Computed values

| compound | symmetry | functional | remark | mixing energy relative to MgCd4O5 and MgHg4O5 in the I4/m structure [meV atom⁻¹] |
|---|---|---|---|---|
| MgCd2Hg2O5 | C2/m | MACE-MPA-0 (machine-learned potential) | doubtful: the cell and its end members may not have kept one structure | 11.40 |
| MgCdHg3O5 | Cm | r²SCAN | doubtful: the cell and its end members may not have kept one structure | 5.991 |